First-principles data

Ba2Au5Ge (No. 44) by r2SCAN → states at the Fermi level per eV per atom of its element (Ba 5d) 0.37, states at the Fermi level per eV per atom of its element (Au 5d) 0.060, states at the Fermi level per eV per atom of its element (Ge 4s) 0.069, states at the Fermi level per eV per atom of its element (Ge 4p) 0.47
TiSnS2 (No. 156) by r²SCAN+rVV10 → states at the Fermi level per eV per atom of its element (Ti 3d) 1.43, states at the Fermi level per eV per atom of its element (Sn 5s) 0.076, states at the Fermi level per eV per atom of its element (Sn 5p) 0.48, states at the Fermi level per eV per atom of its element (S 3p) 0.12
LaY3Co8 (No. 160) by r2SCAN → states at the Fermi level per eV per atom of its element (La 5d) 0.25, states at the Fermi level per eV per atom of its element (La 4f) 0.071, states at the Fermi level per eV per atom of its element (Y 4d) 0.25, states at the Fermi level per eV per atom of its element (Co 3d) 0.66
K2AgNiBr6 (No. 87) by r²SCAN+U+rVV10 → states at the Fermi level per eV per atom of its element (Ag 4d) 0.21, states at the Fermi level per eV per atom of its element (Ni 3d) 0.029, states at the Fermi level per eV per atom of its element (Br 4p) 0.11